Task: estimate the PET-OMAD-S (machine-learned potential) result for TiGaN2 (space group P4/mmm, no. 123) (remark: doubtful: the cell and its end members may not have kept one structure).
Answer: formation energy referenced to the Fm-3m phases of GaN and TiN 142.9 meV per atom